First-principles data

| formula | space group | system | theory | calculated Eg^dir [eV] |
|---|---|---|---|---|
| GeSc4STe6 | #164 | - | r²SCAN+SOC | 0.750 |
| half-Heusler TiRhSb | - | - | DD-RSH-CAM | 2.224 |
| ordered Mg0.75Zn0.25Te | #121 | - | DSH | 3.408 |
| Cu4ZrS4 | I-42m | - | HSE06 | 3.009 |
| ordered Cs0.5K0.5AgO2 | #5 | -2% biaxial strain in the (001) plane | HSE06 | 3.099 |
| Al2PSb | Pmc21 | - | LDA | 0.805 |
| ZrSn2S6 | #148 | - | r²SCAN+D3(BJ) | 1.224 |
| TlSnF3 | #148 | - | MVS | 3.541 |
| ZnSiN2 | R3m | +4.5% shear strain between [1-100] and [0001] | HSE06 | 2.012 |
| Cs3NaAuI2Cl | #6 | - | HSE06 | 3.915 |
| CdI2-type HfS2 | - | -4.5% uniaxial strain along [11-20], other dimensions held | HSE06+D3(BJ) | 2.363 |
| In3AlSbAs3 | Pmm2 | on the lattice of In3AlSbP3 | evGW@r²SCAN | 1.228 |
| Ga4BAs3Sb2 | #8 | - | GW (G₀W₀@HSE06) | 1.343 |
| InGa2Al3As6 | #156 | on the lattice of InGa2Al3P6 | HSE06 | 1.573 |
| TaNb2Se6H3 | Cm | - | HSE06+D3(BJ) | 2.185 |
| K2NiF4-type Ba2SnO4 | - | -1% uniaxial strain along [001] | DD-RSH-CAM | 6.025 |